| formula | case | functional | remark | result | experiment |
|---|---|---|---|---|---|
| TaSi₂/Si (111) Schottky contact, with interfacial Sb | - | r2SCAN with HSE06 band edges | this method failed its lab check | E_c − E_F at the interface 0.36 eV; E_F − E_v at the interface 0.76 eV | - |
| P213 CoSi(110) on F-43m BP(110) | - | r2SCAN+rVV10 with HSE06 band edges | this method failed a lab check: a barrier's change between two metals on one substrate | E_c − E_F at the interface 1.35 eV; E_F − E_v at the interface 0.60 eV | - |
| TiSe/AlN (0001̄) Schottky contact | - | r2SCAN with HSE06 band edges | this method failed its lab check | E_c − E_F at the interface 2.43 eV; E_F − E_v at the interface 3.17 eV | - |
| Al3Sc(111) on SiC(10−10) (4H structure) | - | r2SCAN+rVV10 with HSE06 band edges | - | E_c − E_F at the interface 1.51 eV | - |
| V₂C/InGaP₂ (001) Schottky contact | - | r2SCAN with HSE06 band edges | this method failed its lab check | E_c − E_F at the interface 0.70 eV; E_F − E_v at the interface 1.04 eV | - |
| Mo2N on InGaP2(001) | - | r2SCAN with HSE06 band edges | this method failed its lab check | E_c − E_F at the interface 0.90 eV; E_F − E_v at the interface 0.84 eV | - |
| TiN (001) on top of SrO-terminated SrTiO₃ (001) | - | r2SCAN+rVV10 with HSE06 band edges | the interface didn't stay intact | E_c − E_F at the interface 0.14 eV | - |
| TiGe₂/InGaP₂ (001) Schottky contact | - | r2SCAN with HSE06 band edges | this method failed a lab check: a barrier's change between two contacts on one III–V crystal; this method failed a lab check: a barrier's change between two nitrides or other such compounds on Si or Ge | E_c − E_F at the interface 0.77 eV; E_F − E_v at the interface 0.96 eV | - |
| As substituting for Si at the ZrSi₂(010)/Si(001) interface | 1.69·10¹⁴ at./cm² | HSE06 | an idealized interface; the same calculation in r2SCAN failed its lab check | Φ_Bn 0.32 eV; barrier height for hole injection from the contact 0.83 eV | - |
| Pm-3m Cu3Au(100) on P3121 Se(10-10) | - | r2SCAN+rVV10 with HSE06 band edges | this method failed a lab check: a barrier's change between two metals on one substrate | E_c − E_F at the interface 1.06 eV; E_F − E_v at the interface 0.52 eV | - |
| In (101) on top of Mg₂SiO₄ (100) | - | r2SCAN+rVV10 with HSE06 band edges | - | E_c − E_F at the interface 2.80 eV | - |
| CoSi₂/Si (110) Schottky contact, with interfacial F | - | r2SCAN with HSE06 band edges | this method failed its lab check | E_c − E_F at the interface 0.43 eV; E_F − E_v at the interface 0.69 eV | - |
| NiZn on AlN(000-1) | - | r2SCAN with HSE06 band edges | this method failed its lab check | E_c − E_F at the interface 3.51 eV; E_F − E_v at the interface 2.10 eV | - |
| Fm-3m NdTe(100) on P63/mmc MoSe2(0001) | - | r2SCAN+rVV10 with HSE06 band edges | this method failed a lab check: a barrier's change between two metals on one substrate; 4f levels left out | E_c − E_F at the interface 0.43 eV; E_F − E_v at the interface 0.97 eV | - |
| monoclinic Ta₂Te₃ (201̄) contact to cubic ZnSe (110) | - | r2SCAN+rVV10 with HSE06 band edges | this method failed a lab check: a barrier's change between two metals on one substrate | E_c − E_F at the interface 0.98 eV; E_F − E_v at the interface 1.36 eV | - |
| orthorhombic TiSi (110) contact to columbite CaNb₂O₆ (010) | - | r2SCAN+rVV10 with HSE06 band edges | this method failed a lab check: a barrier's change between two metals on one substrate | E_c − E_F at the interface 1.08 eV; E_F − E_v at the interface 4.20 eV | - |
| hexagonal Zr (101̄0) contact to orthorhombic GeAsSe (001) | - | r2SCAN+rVV10 with HSE06 band edges | this method failed a lab check: a barrier's change between two metals on one substrate | E_c − E_F at the interface 1.12 eV; E_F − E_v at the interface 1.16 eV | - |
| Ir/AlN (101̄0) Schottky contact | - | r2SCAN with HSE06 band edges | this method failed its lab check | E_c − E_F at the interface 3.31 eV; E_F − E_v at the interface 2.30 eV | - |
| MoSi₂/Si (001) Schottky contact, with interfacial Al | - | r2SCAN with HSE06 band edges | this method failed its lab check | E_c − E_F at the interface 0.59 eV; E_F − E_v at the interface 0.52 eV | - |
| cubic LaPt₂ (110) contact to cubic MgTe₂ (110) | - | r2SCAN+rVV10 with HSE06 band edges | this method failed a lab check: a barrier's change between two metals on one substrate | E_c − E_F at the interface 0.66 eV; E_F − E_v at the interface 1.08 eV | - |
| Pt₇Cu/BAs (001) Schottky contact | - | r2SCAN with HSE06 band edges | this method failed its lab check | E_c − E_F at the interface 1.29 eV; E_F − E_v at the interface 0.47 eV | - |
| GdSi/diamond (001) Schottky contact | - | r2SCAN with HSE06 band edges | this method failed its lab check; 4f levels left out | E_c − E_F at the interface 4.33 eV; E_F − E_v at the interface 0.96 eV | - |
| Au on 4H-SiC(000-1) | - | r2SCAN with HSE06 band edges | this method failed its lab check | E_c − E_F at the interface 1.12 eV; E_F − E_v at the interface 2.02 eV | Au on SiC (4H): Schottky barrier for electrons = 1.73 eV ((0001) face, as deposited, I-V), Schottky barrier for holes = 1.35 eV ((0001) face, p-type, ideality 1.08, I-V) |
| cubic Co₂MnGa (100) contact to perovskite CaSnO₃ (010) | - | r2SCAN+rVV10 with HSE06 band edges | this method failed a lab check: a barrier's change between two metals on one substrate | E_c − E_F at the interface 0.93 eV; E_F − E_v at the interface 3.28 eV | - |
| hexagonal Pt₂B (0001) contact to cubic GaAs (111)B | - | r2SCAN+rVV10 with HSE06 band edges | this method failed a lab check: a barrier's change between two metals on one substrate | E_c − E_F at the interface 0.91 eV; E_F − E_v at the interface 0.39 eV | - |
| amorphous Zr0.7P0.3O1.84N0.2 on 4H-SiC | - | r2SCAN with hybrid band edges | a learned potential made the glass; this method failed a lab check: barrier for electrons | conduction band offset (CBO, Zr₀.₇P₀.₃O₁.₈₄N₀.₂ relative to 4H-SiC) 1.14 eV | - |
| Ti₀.₇Mg₀.₃O₁.₇/In₂AsP heterojunction | - | r2SCAN with hybrid band edges | a learned potential made the glass; this method failed its lab check | conduction band offset (CBO, Ti₀.₇Mg₀.₃O₁.₇ relative to In₂AsP) 2.041 eV; valence band offset (VBO, hole barrier) 2.195 eV | - |
| cubic Ni₃Ge (111) contact to trigonal ZrSe₂ (0001) | - | r2SCAN+rVV10 with HSE06 band edges | this method failed a lab check: a barrier's change between two metals on one substrate | E_c − E_F at the interface 0.15 eV; E_F − E_v at the interface 0.69 eV | - |
| W/Si (110) Schottky contact | - | r2SCAN with HSE06 band edges | - | E_c − E_F at the interface 0.49 eV; E_F − E_v at the interface 0.63 eV | W on Si: Schottky barrier for electrons = 0.68 eV (300 K, n-type, ideality factor 1.00, forward J-V), Schottky barrier for holes = 0.45 eV (p-type Si) |
| ScAg/Si (110) Schottky contact | - | r2SCAN with HSE06 band edges | this method failed its lab check | E_c − E_F at the interface 0.22 eV; E_F − E_v at the interface 0.90 eV | - |
| Hf₂Ga/AlGaSb₂ (110) Schottky contact | - | r2SCAN with HSE06 band edges | this method failed its lab check | E_c − E_F at the interface 0.44 eV; E_F − E_v at the interface 0.41 eV | - |
| hexagonal Be (0001) contact to InSe (0001) [P6̄m2] | - | r2SCAN+rVV10 with HSE06 band edges | this method failed a lab check: a barrier's change between two metals on one substrate | E_c − E_F at the interface 0.73 eV; E_F − E_v at the interface 0.38 eV | - |